Computed values

With PBE0-D3(BJ)/SMD//B3LYP-D4, we obtain for the aqueous cleavage of the Si-O bond of Si(OH)3-OAs(OH)2 (a cluster model of arsenic-doped oxide) by water (3 further explicit waters, in pure water, associative path) (remark: this method missed its lab check) a Gibbs energy of activation at 25 °C taken as the largest increase from the reactants or any preceding minimum of 72.8 kJ mol⁻¹ and a log10 k (Eyring, per bond, k in s⁻¹, 25 °C, pure water) of 0.0.
Calculations on the aqueous cleavage of the Si-N bond of Si(OH)3-NHSiH3 (a cluster model of silicon nitride) by water (helped by H2PO4⁻) (3 further explicit waters, etchant at 1 mol/L, an alternative to the lowest path found, associative path) with PBE0-D3(BJ)/SMD//B3LYP-D4 (remark: this method missed its lab check; ωB97M-V's Si-N barriers are far below those from measured etch rates) yield a Gibbs energy of activation at 25 °C taken as the largest increase from the reactants or any preceding minimum of 58.4 kJ mol⁻¹.
Calculations on In–O bond cleavage in In(OH)F(H2O)-OIn(OH)2(H2O) (a cluster model of In2O3) by OH⁻ in aqueous solution (3 further explicit waters, etchant at 1 mol/L, hydrolysis) with ωB97M-V/C-PCM//B3LYP-D4 (remark: this method missed its lab check; the metal has fewer neighbors than in many solids, so may react far more easily than its film; the metal may hold too few waters; ωB97M-V's barriers on metals are below measured ones; forms with a further bridge, which can be much lower, were left out) yield a Gibbs energy of activation at 25 °C taken as the largest increase from the reactants or any preceding minimum of 37.6 kJ mol⁻¹ and a log10(k_Eyring/s⁻¹) per bond at 25 °C with 1 mol/L etchant of 6.2.
Calculations on silicon–chlorine bond scission in SiCl2(OH)-Cl on reaction with OH⁻ under aqueous conditions (3 further explicit waters, etchant at 1 mol/L, associative path) with ωB97M-V/C-PCM//B3LYP-D4 (remark: this method missed its lab check) yield a Gibbs energy of activation at 25 °C taken as the largest increase from the reactants or any preceding minimum of 56.8 kJ mol⁻¹ and a log10(k_Eyring/s⁻¹) per bond at 25 °C with 1 mol/L etchant of 2.8.
Calculations on the aqueous cleavage of the Si-O bond of Si(NH2)3-OSiH3 (a cluster model of silicon oxynitride) by H3PO4 (3 further explicit waters, etchant at 1 mol/L, associative path) with PBE0-D3(BJ)/SMD//B3LYP-D4 (remark: this method missed its lab check; probably overstates the barrier, as another protonated group would leave first) yield an activation free energy at 25 °C (largest rise from the reactants or any earlier minimum, on or off the pathway) of 111.3 kJ mol⁻¹ and a log10(k_Eyring/s⁻¹) per bond at 25 °C with 1 mol/L etchant of -6.7.
With LC-ωPBE-D3(BJ)/SMD//B3LYP-D4, we obtain for the oxidative attack of Br2 on the Ga–P bond of the Ga(OH)2(H2O)–PH2 cluster model of GaP in water (3 further explicit waters, etchant at 1 mol/L, multistep oxidation) (remark: this method missed its lab check; rough, as its top isn't a saddle; the metal has fewer neighbors than in many solids, so may react far more easily than its film; the metal may hold too few waters; ωB97M-V's barriers on metals are below measured ones) a Gibbs energy of activation at 25 °C taken as the largest increase from the reactants or any preceding minimum of 14.2 kJ mol⁻¹ and a log10(k_Eyring/s⁻¹) per bond at 25 °C with 1 mol/L etchant of 10.3.
With ωB97M-V/C-PCM//B3LYP-D4, we obtain for water-induced Si–Si bond scission in the Si(SiH3)3-SiH3 cluster model of silicon in aqueous solution (3 further explicit waters, in pure water, an alternative to the lowest path found, direct path with no adduct) (remark: this method missed its lab check) a Gibbs energy of activation at 25 °C taken as the largest increase from the reactants or any preceding minimum of 171.0 kJ mol⁻¹.
With r²SCAN-D4/SMD//B3LYP-D4, we obtain for the aqueous Si(OSiH3)2(OH)-OH + HF + H3O⁺ reaction (Si–O cleavage, SiO2 cluster model) (3 further explicit waters, etchant at 1 mol/L, its parts already together, associative path) (remark: this method missed its lab check) a Gibbs energy of activation at 25 °C taken as the largest increase from the reactants or any preceding minimum of 64.9 kJ mol⁻¹ and a log10 of the per-bond transition state theory rate in s⁻¹ at 25 °C with 1 M preformed etchant complex of 1.4.
With ωB97M-V/C-PCM//B3LYP-D4, we obtain for the aqueous cleavage of the Si-Si bond of Si(SiH3)(CH3)(OH)-SiH3 (a cluster model of silicon with carbon) by F⁻ (3 further explicit waters, etchant at 1 mol/L, associative path) (remark: this method missed its lab check) a Gibbs energy of activation at 25 °C taken as the largest increase from the reactants or any preceding minimum of 49.1 kJ mol⁻¹ and a log10(k_Eyring/s⁻¹) per bond at 25 °C with 1 mol/L etchant of 4.2.
With ωB97M-V/SMD//B3LYP-D4, we obtain for hydrolytic cleavage of the zirconium–oxygen bond of the ZrO2 model compound Zr(OH)2F-OZr(OH)3 by H3O⁺ in aqueous acid (3 further explicit waters, etchant at 1 mol/L, hydrolysis) (remark: this method missed its lab check; the metal has fewer neighbors than in many solids, so may react far more easily than its film; the metal may hold too few waters; ωB97M-V's barriers on metals are below measured ones; forms with a further bridge, which can be much lower, were left out) a Gibbs energy of activation at 25 °C taken as the largest increase from the reactants or any preceding minimum of 61.0 kJ mol⁻¹ and a log10(k_Eyring/s⁻¹) per bond at 25 °C with 1 mol/L etchant of 2.1.
Calculations on the aqueous In(OH)2(H2O)-OIn(OH)2(H2O) + HF + H3O⁺ reaction (In–O cleavage, In2O3 cluster model) (3 further explicit waters, etchant at 1 mol/L, its parts already together, a path on which the metal first binds the new group) with PBE0-D3(BJ)/SMD//B3LYP-D4 (remark: this method missed its lab check; the metal has fewer neighbors than in many solids, so may react far more easily than its film; the metal may hold too few waters; ωB97M-V's barriers on metals are below measured ones; forms with a further bridge, which can be much lower, were left out) yield a Gibbs energy of activation at 25 °C taken as the largest increase from the reactants or any preceding minimum of 51.3 kJ mol⁻¹ and a log10 of the per-bond transition state theory rate in s⁻¹ at 25 °C with 1 M preformed etchant complex of 3.8.
Calculations on Zn-O bond cleavage in Zn(OH)(H2O)2-OSn(OH)3 (a cluster model for In, Ga, Zn or Sn oxides such as IGZO or ITO) by OH⁻ in aqueous solution (3 further explicit waters, etchant at 1 mol/L, hydrolysis) with ωB97M-V/C-PCM//B3LYP-D4 (remark: this method missed its lab check; the metal has fewer neighbors than in many solids, so may react far more easily than its film; the metal may hold too few waters; ωB97M-V's barriers on metals are below measured ones; forms with a further bridge, which can be much lower, were left out) yield a Gibbs energy of activation at 25 °C taken as the largest increase from the reactants or any preceding minimum of 56.9 kJ mol⁻¹ and a log10(k_Eyring/s⁻¹) per bond at 25 °C with 1 mol/L etchant of 2.8.
Calculations on the aqueous Si(OH)3-CH2SiH3 + H3O⁺ acid hydrolysis reaction (Si–C cleavage, cluster model of SiC or SiCO) (2 further explicit waters, etchant at 1 mol/L, an alternative to the lowest path found, direct path with no adduct) with DLPNO-CCSD(T)/CBS//B3LYP-D4 plus ωB97M-V/SMD solvation (remark: this method missed its lab check; probably too high, as the hydronium must stay beside the bond) yield a Gibbs energy of activation at 25 °C taken as the largest increase from the reactants or any preceding minimum of 155.7 kJ mol⁻¹.
With r²SCAN-D4/SMD//B3LYP-D4, we obtain for the aqueous cleavage of the Ge-F bond of [GeF5-F]²⁻ by water (3 further explicit waters, in pure water, dissociative path) (remark: this method missed its lab check; continuum solvation is poor at so high a charge) a Gibbs energy of activation at 25 °C taken as the largest increase from the reactants or any preceding minimum of 85.3 kJ mol⁻¹ and a log10 k (Eyring, per bond, k in s⁻¹, 25 °C, pure water) of -2.1.
With ωB97M-V/SMD//B3LYP-D4, we obtain for the aqueous-phase breaking of the Si-Cl bond of SiCl2(OH)-Cl by the F⁻ ion (3 further explicit waters, etchant at 1 mol/L, associative path) (remark: this method missed its lab check) a Gibbs energy of activation at 25 °C taken as the largest increase from the reactants or any preceding minimum of 34.2 kJ mol⁻¹, a log10(k_Eyring/s⁻¹) per bond at 25 °C with 1 mol/L etchant of 6.8 and a log10 of the bimolecular Eyring rate constant per bond (L mol⁻¹ s⁻¹, 25 °C, dilute limit) of 6.8.
With ωB97M-V/SMD//B3LYP-D4, we obtain for the aqueous cleavage of the Ge-Si bond of GeH2(SiH3)-SiH3 (a cluster model of SiGe) by H3PO4 (3 further explicit waters, etchant at 1 mol/L, direct path with no adduct) (remark: this method missed its lab check; ωB97M-V's barriers for Ge and SiGe are far above those from measured etch rates) a Gibbs energy of activation at 25 °C taken as the largest increase from the reactants or any preceding minimum of 186.0 kJ mol⁻¹, a log10(k_Eyring/s⁻¹) per bond at 25 °C with 1 mol/L etchant of -19.8 and a log10 of the bimolecular Eyring rate constant per bond (L mol⁻¹ s⁻¹, 25 °C, dilute limit) of -19.8.
With r²SCAN-D4/SMD//B3LYP-D4, we obtain for the aqueous cleavage of the Si-Ge bond of Si(OSiH3)3-GeH3 (a cluster model of SiGe under its native oxide) by OH⁻ (3 further explicit waters, etchant at 1 mol/L, associative path) (remark: this method missed its lab check; ωB97M-V's barriers for Ge and SiGe are far above those from measured etch rates) a Gibbs energy of activation at 25 °C taken as the largest increase from the reactants or any preceding minimum of 41.9 kJ mol⁻¹ and a log10(k_Eyring/s⁻¹) per bond at 25 °C with 1 mol/L etchant of 5.5.
Calculations on the cleavage of the Si–H bond in the SiH2(SiH3)–H cluster model of silicon by F⁻ in aqueous solution (3 further explicit waters, etchant at 1 mol/L, associative path) with ωB97M-V/C-PCM//B3LYP-D4 (remark: this method missed its lab check) yield a Gibbs energy of activation at 25 °C taken as the largest increase from the reactants or any preceding minimum of 108.6 kJ mol⁻¹ and a log10(k_Eyring/s⁻¹) per bond at 25 °C with 1 mol/L etchant of -6.2.
Calculations on the aqueous NbO(OH)2-ONbO(OH)2 + HF + H3O⁺ reaction (Nb–O cleavage, Nb2O5 cluster model) (3 further explicit waters, etchant at 1 mol/L, its parts already together, a second alternative to the lowest path found, a path on which the metal first binds the new group) with ωB97M-V/SMD//B3LYP-D4 (remark: this method missed its lab check; rough, as a constrained structure stands in for a saddle; the metal has fewer neighbors than in many solids, so may react far more easily than its film; the metal may hold too few waters; ωB97M-V's barriers on metals are below measured ones; forms with a further bridge, which can be much lower, were left out) yield a Gibbs energy of activation at 25 °C taken as the largest increase from the reactants or any preceding minimum of 53.6 kJ mol⁻¹.
Calculations on the wet-etch step in which NH3 in water breaks the Ga-O bond of the Ga2O3 cluster model Ga(OH)2(H2O)-OGa(OH)2(H2O) (3 further explicit waters, etchant at 1 mol/L, a path on which the metal first binds the new group) with ωB97M-V/SMD//B3LYP-D4 (remark: this method missed its lab check; the metal has fewer neighbors than in many solids, so may react far more easily than its film; the metal may hold too few waters; ωB97M-V's barriers on metals are below measured ones; forms with a further bridge, which can be much lower, were left out) yield a Gibbs energy of activation at 25 °C taken as the largest increase from the reactants or any preceding minimum of 38.3 kJ mol⁻¹ and a log10(k_Eyring/s⁻¹) per bond at 25 °C with 1 mol/L etchant of 6.1.
With PBE0-D3(BJ)/SMD//B3LYP-D4, we obtain for the SiH2(OH)-SnH3 + CH3C(O)OOH reaction in water (Si-Sn bond oxidation, cluster model of SiGeSn) (3 further explicit waters, etchant at 1 mol/L, an alternative to the lowest path found, multistep oxidation) (remark: this method missed its lab check; the vibrations don't confirm a saddle) a Gibbs energy of activation at 25 °C taken as the largest increase from the reactants or any preceding minimum of 73.2 kJ mol⁻¹.
With ωB97M-V/C-PCM//B3LYP-D4, we obtain for the aqueous cleavage of the Si-H bond of Si-H at a corner of a ten-atom cage cut from silicon and capped with H, as on a (111) face (a cluster model of silicon) by F⁻ (3 further explicit waters, etchant at 1 mol/L, associative path) (remark: this method missed its lab check) a Gibbs energy of activation at 25 °C taken as the largest increase from the reactants or any preceding minimum of 141.2 kJ mol⁻¹ and a log10(k_Eyring/s⁻¹) per bond at 25 °C with 1 mol/L etchant of -11.9.
Calculations on oxidation by aqueous HO2⁻ of the Ge–Ge bond in germanium modeled as a GeH2(GeH3)–GeH3 cluster (3 further explicit waters, etchant at 1 mol/L, one-step oxidation) with PBE0-D3(BJ)/SMD//B3LYP-D4 (remark: this method missed its lab check; ωB97M-V's barriers for Ge and SiGe are far above those from measured etch rates) yield a Gibbs energy of activation at 25 °C taken as the largest increase from the reactants or any preceding minimum of 109.8 kJ mol⁻¹ and a log10(k_Eyring/s⁻¹) per bond at 25 °C with 1 mol/L etchant of -6.4.
Calculations on the aqueous cleavage of the Si-N bond of Si(NH2)2(OH)-N(SiH3)2 (a cluster model of silicon nitride) by water (helped by H3PO4) (3 further explicit waters, etchant at 1 mol/L, an alternative to the lowest path found, associative path) with PBE0-D3(BJ)/SMD//B3LYP-D4 (remark: this method missed its lab check; ωB97M-V's Si-N barriers are far below those from measured etch rates) yield a Gibbs energy of activation at 25 °C taken as the largest increase from the reactants or any preceding minimum of 73.4 kJ mol⁻¹.
Calculations on the B-O hydrolysis step in the dissolution of borosilicate glass by liquid water (cluster model B(OH)2-OSi(OH)3) (3 further explicit waters, in pure water, an alternative to the lowest path found, associative path) with ωB97M-V/C-PCM//B3LYP-D4 (remark: this method missed its lab check) yield a Gibbs energy of activation at 25 °C taken as the largest increase from the reactants or any preceding minimum of 59.9 kJ mol⁻¹.
Calculations on the aqueous cleavage of the Si-Si bond of SiH2-SiH2 in the ring SiH2(SiH2)3 (a cluster model of amorphous silicon) by F⁻ (3 further explicit waters, etchant at 1 mol/L, an alternative to the lowest path found, associative path) with ωB97M-V/C-PCM//B3LYP-D4 (remark: this method missed its lab check) yield a Gibbs energy of activation at 25 °C taken as the largest increase from the reactants or any preceding minimum of 46.6 kJ mol⁻¹.
Calculations on H2SO4-facilitated water attack on cluster-modeled SiO2 (Si(OH)2F-OSiH3) with Si-O bond rupture in an aqueous medium (3 further explicit waters, etchant at 1 mol/L, its parts already together, associative path) with LC-ωPBE-D3(BJ)/SMD//B3LYP-D4 (remark: this method missed its lab check) yield a Gibbs energy of activation at 25 °C taken as the largest increase from the reactants or any preceding minimum of 68.7 kJ mol⁻¹ and a log10 of the per-bond transition state theory rate in s⁻¹ at 25 °C with 1 M preformed etchant complex of 0.8.
Calculations on the aqueous cleavage of the Si-N bond of Si(NHSiH3)3-NH2 (a cluster model of silicon nitride) by H3PO4 (3 further explicit waters, etchant at 1 mol/L, associative path) with PBE0-D3(BJ)/SMD//B3LYP-D4 (remark: this method missed its lab check; ωB97M-V's Si-N barriers are far below those from measured etch rates) yield a Gibbs energy of activation at 25 °C taken as the largest increase from the reactants or any preceding minimum of 30.6 kJ mol⁻¹ and a log10(k_Eyring/s⁻¹) per bond at 25 °C with 1 mol/L etchant of 7.4.
Calculations on the aqueous cleavage of the Si-Si bond of Si(SiH3)2(OH)-SiH3 (a cluster model of silicon) by water (helped by NH3) (3 further explicit waters, etchant at 1 mol/L, associative path) with ωB97M-V/C-PCM//B3LYP-D4 (remark: this method missed its lab check; rough, as its top isn't a saddle) yield a Gibbs energy of activation at 25 °C taken as the largest increase from the reactants or any preceding minimum of 75.1 kJ mol⁻¹ and a log10(k_Eyring/s⁻¹) per bond at 25 °C with 1 mol/L etchant of -0.4.
Calculations on the aqueous cleavage of the Si-O bond of Si(OH)3-OSi(OH)3 (a cluster model of SiO2) by HF2⁻ with NH4⁺ (3 further explicit waters, etchant at 1 mol/L, its parts already together, an alternative to the lowest path found, associative path) with PBE0-D3(BJ)/SMD//B3LYP-D4 (remark: this method missed its lab check) yield a Gibbs energy of activation at 25 °C taken as the largest increase from the reactants or any preceding minimum of 50.7 kJ mol⁻¹.
Calculations on the aqueous cleavage of the Si-H bond of Si-H on the dimer of a nine-atom cage cut from Si(100) and capped with H (a cluster model of silicon) by F⁻ (3 further explicit waters, etchant at 1 mol/L, associative path) with LC-ωPBE-D3(BJ)/SMD//B3LYP-D4 (remark: this method missed its lab check; B3LYP-D4 and ωB97M-V disagree, so the saddle may be misplaced; a lower path may exist) yield a Gibbs energy of activation at 25 °C taken as the largest increase from the reactants or any preceding minimum of 166.4 kJ mol⁻¹ and a log10(k_Eyring/s⁻¹) per bond at 25 °C with 1 mol/L etchant of -16.4.
Calculations on Si–N bond cleavage in Si(CH3)2(NH2)-NHSiH3 (a cluster model of SiCN) by HF2⁻ in aqueous solution (3 further explicit waters, etchant at 1 mol/L, an alternative to the lowest path found, associative path) with ωB97M-V/C-PCM//B3LYP-D4 (remark: this method missed its lab check; ωB97M-V's Si-N barriers are far below those from measured etch rates) yield a Gibbs energy of activation at 25 °C taken as the largest increase from the reactants or any preceding minimum of 97.3 kJ mol⁻¹.